Within binary-encounter-Bethe (BEB) theory on Hartree-Fock orbitals with an ωB97M-V threshold, gaseous OsF2 (name: osmium difluoride) (remark: not checked against measurements; Hartree-Fock's electronic state may differ from DFT's) is found to have a total ionisation cross section σ_ion for 100 eV electrons of 6.71 Å², a total ionisation cross section σ_ion for 200 eV electrons of 5.94 Å², a total ionisation cross section σ_ion for 500 eV electrons of 3.83 Å² and a total ionisation cross section σ_ion for 1000 eV electrons of 2.42 Å². Within scalar-relativistic ωB97M-V, an isolated system of one neutral zinc atom and one neutral molybdenum atom (head-on impact, CM-frame energies, lowest electronic state obtained) (remark: not checked against measurements) is found to have a r_min(E = 1 eV) of 2.162 angstrom, a r_min(E = 3 eV) of 1.945 angstrom, a r_min(E = 10 eV) of 1.641 angstrom, a r_min(E = 30 eV) of 1.353 angstrom, a r_min(E = 100 eV) of 1.066 angstrom and a r_min(E = 300 eV) of 0.825 angstrom. the nitrogen-on-oxygen substitutional defect in amorphous indium-gallium-zinc oxide (In:Ga:Zn molar ratio of 3:1:2) (in place of an O atom that was bonded to four In atoms at 2.08, 2.16, 2.20 and 2.28 Å) was studied in r²SCAN (remark: a learned potential made the glass; not checked against measurements, and a related check on crystals missed; one site in one model), where its (1-/1+) level relative to the valence band maximum equals 0.32 eV. the reaction cyclo[CH2CH2CHCHCH]* → CpH* + H* on Ir(211) was studied in r²SCAN+rVV10//rev-vdW-DF2 (remark: the same calculation in rev-vdW-DF2 missed its lab check), where its forward activation barrier from the adsorbed reactant equals 0.08 eV. The band of the antisymmetric C-H stretch of CH3 bonded to C (6 modes per cell) at the reacting site after the step Si-H* + Hf(NEtMe)4 → Si-Hf(NEtMe)3* + HNEtMe on Si(100)-(2×1):H with one H bonded to each Si of every dimer (simulation cell of 1.2 nm²) was studied in rev-vdW-DF2 (remark: the product may have lower forms), where its ω_harm (intensity-weighted mean) equals 3006 1/cm. PH3 adsorbed on bare Rh(111) (coverage 1.01 per nm², reacted: split into PH (on Rh) and 2 × H (on Rh), 2 P-H bonds opened) was studied in r²SCAN+rVV10 (remark: this method missed its lab check; other products may be lower), where its reaction energy for chemisorption from the gas, with reaction at the surface (negative = exothermic) equals -3.64 eV. Within HSE06 (partly with r²SCAN force constants) + T-matrix and Boltzmann transport, As_Ga in GaN (charge state +2, free-carrier scattering neglected, defect concentration 1 × 10²⁰ cm⁻³, directionally averaged) (remark: the same calculation in r2SCAN missed its lab check on dopants that give free carriers; the defect's scattering is probably a little low) is found to have a lattice thermal conductivity (LTC) at T = 200 K of 294 W/m·K, a lattice thermal conductivity (LTC) at T = 400 K of 129 W/m·K and a lattice thermal conductivity (LTC) at T = 600 K of 84.9 W/m·K. the gas-phase dissociative ionization e⁻ + Nb(NtBu)(NEt2)2 → Nb(NEt2)2 + NtBu⁺ (rearranged) + 2 e⁻ was studied in PBE0-D3(BJ)//ωB97X-D3(BJ) (remark: not checked against measurements), where its thermochemical threshold at 0 K equals 11.06 eV.